{"compound": "HBr on amorphous SiO2 with 4.1 Si-CH3 groups/nm²", "system": "0.69 intact molecules per nm²", "method": "r2SCAN+rVV10", "remark": "one small patch, and a learned potential made the glass", "E_def,surf [eV]": 0.02, "adsorbate deformation energy [eV]": 0.00, "adsorbate-surface interaction energy E_int at the adsorbed geometry [eV]": -0.39, "nonlocal correlation contribution to the adsorption energy (dispersion) [eV]": -0.16, "adsorption ΔZPE [eV]": 0.04, "largest harmonic wavenumber of the adsorbed species [cm^-1]": 2436}
{"compound": "RuCp2 adsorbed on fluorinated monoclinic HfO2(-111), with 18.3 F per nm²", "system": "coverage 0.76 per nm², intact", "method": "r2SCAN+rVV10", "remark": "the surface is metastable, as it has a lower form", "E_def,surf [eV]": 0.05, "adsorbate deformation energy [eV]": 0.01, "adsorbate-surface interaction energy E_int at the adsorbed geometry [eV]": -0.69, "nonlocal correlation contribution to the adsorption energy (dispersion) [eV]": -0.42}
{"compound": "HNEtMe adsorbed on Si(100)-(2×1), with one H on each dimer atom", "system": "0.85 intact molecules per nm²", "method": "r2SCAN+rVV10", "E_def,surf [eV]": 0.02, "adsorbate deformation energy [eV]": 0.00, "adsorbate-surface interaction energy E_int at the adsorbed geometry [eV]": -0.34, "nonlocal correlation contribution to the adsorption energy (dispersion) [eV]": -0.21}
{"compound": "Hf(OtBu)4 adsorbed on hydroxylated α-Al2O3(0001), with 15.3 bridging OH per nm²", "system": "coverage 0.73 per nm², intact", "method": "r2SCAN+rVV10", "E_def,surf [eV]": 0.01, "adsorbate deformation energy [eV]": 0.03, "adsorbate-surface interaction energy E_int at the adsorbed geometry [eV]": -1.11, "nonlocal correlation contribution to the adsorption energy (dispersion) [eV]": -0.81}